crystal, symmetry, system, method, remark, result
Mg4ZnCdSe6, #12, -, DFT-PBEsol, -, ΔE_f -0.97 eV per atom
In3Ga2Al2As7, #119, -, hybrid DFT (HSE06), -, calculated E_g (direct) 1.114 eV
Cs2ThAu2Se4, #12, -, DFT-PBEsol, -, average electron effective mass 0.33 m0
LaCuSe2, #51, -, MACE-MPA-0 (machine-learned potential), -, ΔE_f -1.23 eV per atom
TiSnO4, #65, -, DFT (r2SCAN), -, a 6.618 Å; b-axis lattice constant 6.643 Å; c-axis lattice parameter 3.071 Å; D_calc 5.670 g/cm3; mean nearest-neighbour distance 1.981 Å; mean separation ⟨d⟩ between titanium and its 6 closest neighbors 1.972 Å
Mg3ZnO4, #65, +1% biaxial strain parallel to (001), DFT (LDA), -, calculated E_g (direct) 3.552 eV
WRu2Si, #123, -, PET-MAD-S 1.6 (machine-learned potential), -, c44 125.0 GPa; Voigt-Reuss-Hill Poisson ratio ν_VRH 0.296; polycrystalline P-wave velocity 5.701 km/s; v_t (polycrystal) 3.069 km/s; Debye temperature from elastic wave velocities 429.0 K
Ba5Se4Te, #71, -, hybrid DFT (HSE06), -, incompressibility 36 GPa
Mg2Cd2S3Se, #156, -, DFT-PBEsol, -, ΔE_f -1.00 eV per atom
Mn2Fe2In3Ga, #69, -, SevenNet-l3i5 (machine-learned potential), not the ground state; doubtful: it relaxed to a cell whose proportions differ from the given one's by over 8%, Hill shear modulus 27.53 GPa; aggregate Young's modulus Y (VRH) 76.00 GPa; highest phonon frequency at q = 0 for the cell used in the calculation 252.0 cm^-1; Voigt-Reuss-Hill Poisson ratio ν_VRH 0.381; polycrystalline P-wave velocity 4.177 km/s; v_t (polycrystal) 1.835 km/s
C2HgN2Te2, #14, -, HSE06+D3, -, average first-shell bond length around the Te site 2.065 Å
InAlS3, #36, -, SevenNet-l3i5+D3(BJ) (machine-learned potential), -, Hill shear modulus 17.31 GPa; aggregate Young's modulus Y (VRH) 45.22 GPa; Voigt-Reuss-Hill Poisson ratio ν_VRH 0.306
CaH4O2Br2, #12, -, vdW-DF-cx, -, cell volume per atom 18.4 Å^3/atom
ThCdNAs, #166, -0.75% [11-20] uniaxial strain, r2SCAN+rVV10, -, energy relative to the unstrained structure 0.462 meV/atom; stress along the uniaxial loading direction (positive for tension) -0.959 GPa
HfPtNiGa, #187, -, DFT (r2SCAN), -, electron-phonon resistivity at 300 K 23.5 uOhm cm
Cu2NiSnO4, #10, -, DFT (r2SCAN), without LO-TO splitting, highest Γ-point phonon frequency 694 cm^-1
LaNbSe4, #15, -, M06, doubtful, calculated VBM–CBM gap 1.11 eV
CaAl2S4, #166, -, DFT (LDA), -, ΔE_f -1.46 eV per atom
Y2Ir3Ga, R-3m, -, DFT (r2SCAN), -, cell volume per atom 17.8 Å^3/atom
InScAu2Si2, #187, -, DFT (r2SCAN), -, lowest q = 0 optical phonon frequency ν_opt (minus sign if imaginary) 72.45 cm^-1
CaAlGa3O7, #1, +1% [010] uniaxial strain, rev-vdW-DF2, -, calculated E_g (direct) 2.925 eV
CuIn3N2S2, #115, -, DFT-PBEsol, -, Hill shear modulus 35.89 GPa; aggregate Young's modulus Y (VRH) 96.32 GPa; c11 163.6 GPa; c12 57.60 GPa; c13 86.97 GPa; c33 125.0 GPa
K2CdSnS4, #121, "(110) biaxial strain, ε_∥ = +1.5%, ε_⊥ = 0", DFT (r2SCAN), without LO-TO splitting, highest Γ-point phonon frequency 350 cm^-1
InAuNiSn, #156, -0.75% biaxial strain parallel to (11-20), DFT-PBEsol, -, calculated VBM–CBM gap 0.00 eV